DFT results

## Bi$_3$In$_5$S$_{12}$ in C2/m, sulfur-site nitrogen, site 4i at 0.19 0 0.35
r2SCAN with HSE06 band edges results
unpaired electrons (charge +3): 2
unpaired electrons (charge -1): 0.00

## Al$_2$S$_3$ in I4$_1$/amd, sulfur self-interstitial
HSE06 results
remark: further charges may be stable
transition level above valence band (0/-2): 2.30 eV
transition level below conduction band (0/-2): 0.28 eV

## CaV$_x$Ti$_{1-x}$O$_3$ (x = 0.625) in Pnma, random solid solution
r2SCAN+U results
mean nearest neighbour distances (V–O): 1.93 Å
mean nearest neighbour distances (Ti–O): 1.95 Å

## Sr$_2$TiO(PO$_4$)$_2$ in Cc, interstitial hydrogen
r2SCAN with HSE06 band edges results
remark: further charges may be stable
emission width at 300 K (hole capture at charge 0): 0.73 eV

## AgScP$_2$Se$_6$ in P$\bar{3}$1c, selenium-site nitrogen
r2SCAN+rVV10 with HSE06 band edges results
transition level above valence band (0/-1): 0.14 eV
transition level below conduction band (0/-1): 2.25 eV

## ordered Hf$_{0.5}$Zr$_{0.5}$O$_2$ in Pc, hafnium-site tantalum paired with hafnium-site lanthanum, an ordered alloy
r2SCAN results
remark: some electrons of La_Hf–Ta_Hf(-3) may be the host's own; some electrons of La_Hf–Ta_Hf(-4) may be the host's own
transition level above valence band (-3/-4): 4.43 eV

## (110)-oriented Ba$_5$Mg$_2$ surface in Ibam, outermost layer Ba, subsurface Mg
r2SCAN results
outer atoms move out from slab middle (Ba): 0.02 Å

## zircon-type HfSiO$_4$, silicon-site phosphorus
r2SCAN results
metastable transition level above valence band (+1/0): 5.72 eV
metastable transition level above valence band (0/-1): 4.03 eV
metastable transition level above valence band (-1/-2): 6.20 eV

## (010)-oriented DyCd$_3$ surface in Cmcm, outermost layer 2 Cd, subsurface Dy
r2SCAN results
work function: 4.0 eV

## Ga$_x$Al$_{1-x}$As (x = 0.255) in F$\bar{4}$3m, random solid solution
r2SCAN results
mean nearest neighbour distances (Ga–As): 2.46 Å
mean nearest neighbour distances (Al–As): 2.46 Å

## ordered Hg$_{0.5}$Cd$_{0.25}$Zn$_{0.25}$S in I$\bar{4}$2m, sulfur-site nitrogen
HSE06 results
remark: further charges may be stable
transition level above valence band (+3/+2): 0.30 eV
transition level below conduction band (+3/+2): 1.07 eV
transition level above valence band (+2/-1): 0.57 eV
transition level below conduction band (+2/-1): 0.79 eV

## (010)-oriented K$_2$NaAlP$_2$ surface in Ibam, outermost layer K, subsurface P
r2SCAN+rVV10 results
empty surface states below conduction bottom: 0.94 eV
tensile surface stress averaged over directions: 0.4 N/m

## sinoite (Si$_2$N$_2$O), silicon-site vacancy paired with a nitrogen-site vacancy
r2SCAN results
remark: v_N–v_Si(-2) can rearrange into a lower defect; v_N–v_Si(-3) can rearrange into a lower defect; v_N–v_Si(-3) may not be converged; v_N–v_Si can rearrange into a lower defect
transition level above valence band (-2/-3): 2.98 eV

## CaSn$_2$F$_6$ in P$\bar{1}$, tin-site indium, site 2i at 0.49 0.24 0.13, in the growth that favours it most
r2SCAN+rVV10 with HSE06 band edges results
formation energy with Fermi level at valence band top (charge +1): -0.41 eV
formation energy with Fermi level at valence band top (charge 0): 1.13 eV
formation energy with Fermi level at valence band top (charge -1): 2.90 eV

## FeAl$_6$ in Cmcm, dilute Ru impurity
r2SCAN results
remark: it replaces Fe; with a chemical potential of -0.94 eV for the replaced atom
heat of solution from its element: -2.41 eV

## (Sr$_x$Ca$_{1-x}$)$_2$CuO$_3$ (x = 0.75) in Immm, random solid solution
r2SCAN results
mixing energy: 11.0 meV/atom
interaction parameter: 0.176 eV per shared site
net spin moment: 0.00 μB/atom
density: 5.21 g/cm³
volume above Vegard's law: 0.2 %

## Ta2N in P-31m, dilute S solute
r2SCAN results
remark: it replaces N; with a chemical potential of -3.08 eV for the replaced atom
heat of solution from its element: 0.25 eV

## (01$\bar{1}$2)-oriented LaNi$_3$ surface in R$\bar{3}$m, outermost layer 3 Ni, subsurface La
r2SCAN results
work function: 3.4 eV

## α-Ge$_3$N$_4$, germanium-site arsenic, site 6c at 0.08 0.51 0, in equilibrium with the phases into which the crystal would decompose
r2SCAN with HSE06 band edges results
remark: further charges may be stable
formation energy with Fermi level at valence band top (charge +1): -0.13 eV
formation energy with Fermi level at valence band top (charge -1): 6.25 eV

## ordered AlSb$_{0.125}$As$_{0.875}$ in F$\bar{4}$3m, antimony-site carbon
r2SCAN with HSE06 band edges results
transition level above valence band (0/-1): 0.08 eV
transition level below conduction band (0/-1): 1.57 eV

## ordered TiGe$_{1.5}$Si$_{0.5}$ in C222$_1$, neutral silicon-site vacancy, Si-rich
r2SCAN results
unrelaxed formation energy: 1.94 eV
change of net moment: 0.0 μB

## (001)-oriented La$_2$Ir$_3$PtAl$_4$ surface in P$\bar{4}$m2, outermost layer Al, subsurface IrPt
r2SCAN results
work function: 4.1 eV

## (001)-oriented YPd surface in Cmcm, outermost layer YPd, subsurface YPd
r2SCAN results
outer atoms move out from slab middle (Y): -0.12 Å
outer atoms move out from slab middle (Pd): -0.13 Å

## SrBiF$_6$ in R$\bar{3}$m
r2SCAN+rVV10 results
site moments (Bi): 0.12 μB
site moments (F): 0.11 μB